{"compound": "NbInAl2", "space_group": "I4/mmm", "system": "(001) surface", "method": "PBEsol", "surface energy σ [J m⁻²]": 1.72}
{"compound": "AuPd3Mo4", "space_group": "P4mm", "system": "(001) surface plane", "method": "PBEsol", "surface energy σ [J m⁻²]": 1.70}
{"compound": "Al3CoO6", "space_group": "Cm", "system": "(100) surface plane, spin-unpolarized", "method": "r2SCAN", "surface energy σ [J m⁻²]": 1.02}
{"compound": "Ca5Au2Sb", "space_group": "I4/mcm", "system": "(001) surface", "method": "r2SCAN", "surface energy σ [J m⁻²]": 0.57}